* monoclinic (P21/c) Hf0.75Zr0.25O2 with Sc on 6.25% of the cation sites and compensating vacancies on 1.56% of the O sites, stress-free, one quasi-random Hf23Zr7Sc2O63 cell: HSE06 on r²SCAN+rVV10 geometries (remark: not checked against measurements) E_HOMO − E_HOMO(polar Pca2_1 phase), anion-aligned 0.02 eV, conduction band minimum relative to that of the polar Pca21 phase (aligned at the anions) 0.07 eV
* charge-compensated Ho-doped tetragonal ZrO2 (P42/nmc) with Ho on 6.25% of cation sites and vacancies on 1.56% of O sites, stress-free, one quasi-random Zr30Ho2O63 cell: HSE06 on r²SCAN+rVV10 geometries (remark: not checked against measurements; 4f levels left out) E_HOMO − E_HOMO(polar Pca2_1 phase), anion-aligned -0.12 eV, conduction band minimum relative to that of the polar Pca21 phase (aligned at the anions) 0.69 eV
* tetragonal P42/nmc HfO2 with Gd substituting 12.5% of the cation sites and F substituting 6.25% of the anion sites, stress-free, one quasi-random Hf28Gd4O60F4 cell: HSE06 on r²SCAN+rVV10 geometries (remark: not checked against measurements; the tetragonal cell is distorted, and is tetragonal only on average; 4f levels left out) E_HOMO − E_HOMO(polar Pca2_1 phase), anion-aligned -0.12 eV, conduction band minimum relative to that of the polar Pca21 phase (aligned at the anions) 0.01 eV
* charge-compensated Sr-doped tetragonal Hf0.75Zr0.25O2 (P42/nmc) with Sr on 6.25% of cation sites and vacancies on 3.12% of O sites, stress-free, one quasi-random Hf23Zr7Sr2O62 cell: HSE06 on r²SCAN+rVV10 geometries (remark: not checked against measurements; the tetragonal cell is distorted, and is tetragonal only on average) E_HOMO − E_HOMO(polar Pca2_1 phase), anion-aligned 0.02 eV, conduction band minimum relative to that of the polar Pca21 phase (aligned at the anions) 0.57 eV